Simulation summary

Mn2N (dimanganese nitride) (P6_3/mmc), P = 4 GPa; LAK; near-Fermi-level density of states (DOS, window half-width ≈ 0.2 eV): 0.865 states/eV per atom